DFT results

## reaction Ti(N(CH3)2)4(g) + 2/3 Si3H8(g) → TiSi2(s) + 2 HN(CH3)2(g) + 2 CH3NCH2(g) + 8/3 H2(g)
ωB97M(2) with measured sublimation enthalpies and rev-vdW-DF2's formation energy of the solid results
remark: the same calculation in ωB97M-V missed its lab check
ΔH_rxn(298 K): 1.34 eV

## reaction RhCp(CO)2(g) + 29/4 O2(g) → Rh(s) + 7 CO2(g) + 5/2 H2O(g)
ωB97M-V with measured sublimation enthalpies results
remark: this method missed its lab check
ΔH_rxn(298 K): -32.91 eV

## the reaction Cu(hfac)(cod)(g) + 1/2 HCOOH(g) → Cu(s) + Hhfac(g) + cod(g) + 1/2 CO2(g), Hhfac: hexafluoroacetylacetone (enol), cod: 1,5-cyclooctadiene, hfac: hexafluoroacetylacetonate
ωB97M-V with measured sublimation enthalpies results
remark: this method missed its lab check
ΔH_rxn(298 K): 0.01 eV